DFT results

Task: estimate the mBJ result for monoclinic V2MgO6 in C2/m (P = 8 GPa) (remark: doubtful).
Answer: conduction-band effective mass 1.67 mₑ

Task: estimate the MACE-MPA-0 (machine-learned potential) result for hexagonal GeSi2C3 in P6_3mc ((11-20) in-plane biaxial strain of -2.4%).
Answer: average volume per atom 11 Å^3/atom

Q: What does MACE-MPA-0 (machine-learned potential) give for Cd7S5Se2 in R3m (-3% biaxial strain in the (0001) plane)?
A: The average volume per atom is 26 Å^3/atom.

Task: estimate the PET-OMat-S (machine-learned potential) result for monoclinic Ta6C5 in C2/m.
Answer: heat of formation -0.7 eV atom⁻¹

Task: estimate the mBJ result for monoclinic VTi3O8 in Cm ((001) in-plane biaxial strain of -3%).
Answer: magnetic moment per atom 0.1 μB per atom

Task: estimate the DFT (r2SCAN) result for orthorhombic ordered In0.75Ga0.25 in Cmmm (remark: doubtful).
Answer: average Fermi velocity 12.02 10⁵ m/s

When AlF3 (R-3c) is measured, the band gap is 11.0 eV (approximate value).
Q: What does DFT-PBE give for rhombohedral AlF3?
A: The calculated band gap is 7.7 eV.

Task: estimate the WC result for Zr3GeO8 in Immm (+2% uniaxial strain along [010]).
Answer: calculated band gap 2.0 eV

Task: estimate the DFT (LDA) result for orthorhombic SnZrSr2O6 in Amm2 (remark: doubtful).
Answer: directionally averaged hole effective mass (harmonic mean) 1.341 mₑ

Task: estimate the DFT-PBEsol result for orthorhombic ordered Zr0.5Ti0.5O2 in Cmmm (remark: doubtful).
Answer: conduction-band effective mass 0.90 mₑ

Q: What does MACE-MPA-0 (machine-learned potential) give for ThPt2 in Fd-3m (on the lattice of ThIr2)?
A: The Voigt–Reuss–Hill shear modulus is 57.74 GPa, the VRH Young's modulus is 159.3 GPa, the stiffness matrix element C11 is 270.0 GPa, the stiffness matrix element C12 is 194.9 GPa, the stiffness matrix element C44 is 77.07 GPa and the νH is 0.379.

Task: estimate the PW91 result for bcc Nb (P = 16 GPa).
Answer: electronic density of states near the Fermi level (within about 0.2 eV) 1.426 states/eV per atom and average Fermi velocity 5.905 10⁵ m/s

Q: What does PBE0 give for Li2MnSiO4 in Fmm2 (+1% biaxial strain in the (100) plane)?
A: The calculated band gap is 5.0 eV.

Task: estimate the DFT (LDA) result for PbBi2TiO6 in R3 (+2% biaxial strain in the (0001) plane).
Answer: directionally averaged hole effective mass (harmonic mean) 0.898 mₑ

Task: estimate the DFT (r2SCAN) result for Ti2GeSi3 in C222.
Answer: average volume per atom 14 Å^3/atom

Task: estimate the vdW-DF-C09 result for tetragonal TaTiSr2O6 in P4/mmm (shear strain of +1.5% between the [110] and [001] directions).
Answer: calculated band gap 0.0 eV